First-principles data

r2SCAN+SOC gives a ScPdSi(11$\bar{2}$0) slab (P$\bar{6}$m2, no. 187) (10.6 Å thick) (remark: doubtful: the cells may differ in a second way, such as a distortion that only some of them made, so their differences needn't come from the stated change) a γ$_{surf}$ of 1.67 J/m². r²SCAN predicts that Au$_{7}$Zn$_{2}$Ga$_{2}$ (Imm2, no. 44) has a formation energy per atom of -0.12 eV atom⁻¹.